r2SCAN predicts that MnP-type NiSi with S substituted on Ni sites at the (011) twin boundary (substituting on the most open Ni site, one solute atom per 0.66 nm²) (remark: not checked against measurements) has a segregation energy from substitutional solution in the NiSi bulk (negative when the solute is bound) of -0.23 eV.